Computed values

DFT (r2SCAN) predicts that Pr2Co2B2Br in I4/mmm has an area fraction of the dominant facet family in the Wulff shape of 84 % and an elongation of the equilibrium crystal shape of 1.

DFT (r2SCAN) predicts that KLi3Nb4O8 in P-3m1 has an area fraction of the dominant facet family in the Wulff shape of 64 %, an elongation of the equilibrium crystal shape of 1 and an energy of formation of a 5 nm nanocrystal of -2.433 eV/atom.